DFT results

V5Ge3 (I4/mcm) | r²SCAN | density: 7.08 g/cc | signed distance to the hull of all other phases (positive above): -34 meV atom⁻¹ | cohesive energy (E_coh): 4.80 eV/atom | DOS at EF: 0.34 per eV per atom
tetragonal InCd6Sb4I3 (I-4m2, tetragonal) | r2SCAN+rVV10 | density: 5.37 g/cc | signed distance to the hull of all other phases (positive above): 46 meV atom⁻¹ | cohesive energy (E_coh): 2.12 eV/atom
monoclinic CuRb3O2 (P21/c, monoclinic) | r2SCAN+U | density: 4.14 g/cc | signed distance to the hull of all other phases (positive above): -70 meV atom⁻¹
tetragonal Ga2GeTe (I-42d, tetragonal) | r2SCAN+rVV10 | density: 5.39 g/cc | signed distance to the hull of all other phases (positive above): -15 meV atom⁻¹ | cohesive energy (E_coh): 3.38 eV/atom
monoclinic SnZnNaSb (P21, monoclinic) | r²SCAN | density: 5.13 g/cc | cohesive energy (E_coh): 2.33 eV/atom
orthorhombic Ga5CsSb6 (Pnn2, orthorhombic) | r2SCAN+rVV10 | density: 5.32 g/cc | signed distance to the hull of all other phases (positive above): 22 meV atom⁻¹ | cohesive energy (E_coh): 2.99 eV/atom
triclinic V3RhCa4O12 (P-1, triclinic) | r2SCAN+U | density: 4.66 g/cc
HfAsTe (Immm) | r²SCAN | density: 9.37 g/cc | signed distance to the hull of all other phases (positive above): 22 meV atom⁻¹ | cohesive energy (E_coh): 4.73 eV/atom | DOS at EF: 0.12 per eV per atom
tetragonal TaTe (P4/nmm, tetragonal) | r2SCAN+D4 | density: 10.64 g/cc | signed distance to the hull of all other phases (positive above): 231 meV atom⁻¹ | DOS at EF: 0.66 per eV per atom
BeGaAsTe (P3m1) | r2SCAN+rVV10 | density: 5.19 g/cc | signed distance to the hull of all other phases (positive above): 26 meV atom⁻¹ | cohesive energy (E_coh): 3.55 eV/atom
orthorhombic InIr2P (Pmmn, orthorhombic) | r²SCAN | density: 13.24 g/cc | signed distance to the hull of all other phases (positive above): -43 meV atom⁻¹ | cohesive energy (E_coh): 5.50 eV/atom | DOS at EF: 0.25 per eV per atom
orthorhombic BiAlNaSb3 (Pnma, orthorhombic) | r2SCAN+rVV10 | density: 5.59 g/cc | signed distance to the hull of all other phases (positive above): 17 meV atom⁻¹ | cohesive energy (E_coh): 2.85 eV/atom